DFT results

Calculations on MoSi2-type Zr2Pd (I4/mmm) with DFT-HSE06 yield a lowest optical phonon at the zone centre (negative if imaginary) of 115.4 cm⁻¹. With BEEF-vdW, we obtain for Te2Se (P63mc) (at 3 GPa) a lowest optical phonon at the zone centre (negative if imaginary) of 27.24 cm⁻¹. With DFT-PBEsol, we obtain for FrCoF6 (R-3) (cell parameters taken from FrRhF6) a lowest optical phonon at the zone centre (negative if imaginary) of 29.75 cm⁻¹. With DFT-PBEsol, we obtain for ordered GaP0.5As0.25Sb0.25 (P3m1) (ε_[1-100] = +1%, uniaxial) a lowest optical phonon at the zone centre (negative if imaginary) of 39.77 cm⁻¹. Calculations on Na2MgSiSe4 (I-42m) with DFT-PBEsol yield a lowest optical phonon at the zone centre (negative if imaginary) of 84.03 cm⁻¹. Calculations on LiIn2SbTe2 (I-4m2) (ε_biax = +1.5% in the (110) plane) with DFT-HSE06 yield a lowest optical phonon at the zone centre (negative if imaginary) of 41.33 cm⁻¹. With DFT-PBEsol, we obtain for Al2GaB2P5 (Cm) (+1.5% uniaxial strain along [010]) a lowest optical phonon at the zone centre (negative if imaginary) of 99.43 cm⁻¹. Calculations on LuBrI2 (P21/m) with DFT-PBEsol yield a lowest optical phonon at the zone centre (negative if imaginary) of 25.59 cm⁻¹, a mean electronic relative permittivity of 4.495 and a long-wavelength refractive index (mean over directions) of 2.120. Calculations on rhombohedral Ni3C (ε_biax = +1.2% in the (0001) plane) with DFT-PBEsol yield a lowest optical phonon at the zone centre (negative if imaginary) of 133.4 cm⁻¹. With DFT-PBEsol, we obtain for KNa2P (Fm-3m) a lowest optical phonon at the zone centre (negative if imaginary) of 126.8 cm⁻¹ and a birefringence (extraordinary less ordinary index) of 0.000. Calculations on Sc2HfCu (P4/mmm) (ε_[001] = -1%, uniaxial) with BEEF-vdW yield a lowest optical phonon at the zone centre (negative if imaginary) of 102.2 cm⁻¹. With DFT-PBEsol, we obtain for CaMgAg4 (F-43m) a lowest optical phonon at the zone centre (negative if imaginary) of 51.49 cm⁻¹, an electron-phonon coupling constant λ of 0.333 and an electrons' mean free path at 300 K of 11.13 nm. Calculations on Ta4AlW5 (P4/mmm) (biaxially strained by +1% in the (001) plane, cell otherwise fixed) with EAM (force field) yield a lowest optical phonon at the zone centre (negative if imaginary) of 46.74 cm⁻¹. Calculations on TiCoSi (P-62m) (ε_[11-20] = +2.4%, uniaxial) with DFT-HSE06 yield a lowest optical phonon at the zone centre (negative if imaginary) of 76.34 cm⁻¹. With DFT-PBEsol, we obtain for MgV2O6 (C2/m) (-3.6% strain along [100], no Poisson relaxation) (remark: doubtful: a label or description may not fit the structure that was computed) a lowest optical phonon at the zone centre (negative if imaginary) of 108.0 cm⁻¹ and a mean electronic relative permittivity of 4.218. With DFT (LDA), we obtain for CsHI2 (C2/c) a lowest optical phonon at the zone centre (negative if imaginary) of 15.52 cm⁻¹. With DFT-PBEsol, we obtain for rock-salt PbSe (Fm-3m) (-2.4% uniaxial strain along [111]) a lowest optical phonon at the zone centre (negative if imaginary) of 51.59 cm⁻¹. Calculations on Y3Zn2CdIn6 (C2/m) (+2% uniaxial strain along [010], other dimensions held) with PET-OMAD-S (machine-learned potential) yield a lowest optical phonon at the zone centre (negative if imaginary) of 29.46 cm⁻¹. Calculations on chalcopyrite CuAlS2 (I-42d) (ε_biax = +1.5% in the (110) plane) with DFT-PBEsol yield a lowest optical phonon at the zone centre (negative if imaginary) of 81.21 cm⁻¹. With DFT-PBEsol, we obtain for K2YBiTe4 (P2/m) a lowest optical phonon at the zone centre (negative if imaginary) of 35.92 cm⁻¹, a mean electronic relative permittivity of 8.667 and a long-wavelength refractive index (mean over directions) of 2.944. With HISS, we obtain for cassiterite (SnO2) (ε_biax = -0.75% in the (100) plane) a lowest optical phonon at the zone centre (negative if imaginary) of 135.7 cm⁻¹. With DFT-r2SCAN, we obtain for In2Ga2NSb3 (P3m1) (+3.6% shear strain between [11-20] and [0001]) a lowest optical phonon at the zone centre (negative if imaginary) of 28.41 cm⁻¹. Calculations on InBrI2 (P-1) with r²SCAN+D3(BJ) yield a lowest optical phonon at the zone centre (negative if imaginary) of 25.24 cm⁻¹. With DFT-r2SCAN, we obtain for Sr3Sc2Cu2O5Se2 (I4/mmm) a lowest optical phonon at the zone centre (negative if imaginary) of 19.46 cm⁻¹, a mean electronic relative permittivity of 5.386, a long-wavelength refractive index (mean over directions) of 2.321 and a birefringence (extraordinary less ordinary index) of -0.126.